DFT results

Fe-Pb compound Fe₃Pb in No. 225 by r2SCAN → volume 14.7 Å³ per atom
Rh-Co compound Rh₃Co₇ in No. 156, (0001) in-plane biaxial strain of -1% by PBEsol → lattice constant a 2.538 Å, lattice constant c 20.36 Å, density 10.54 g/cm³, mean distance to the nearest neighbour 2.468 Å, shortest distance from Rh to its first shell of neighbours 2.538 Å, longest distance from Rh to its first shell of neighbours 2.710 Å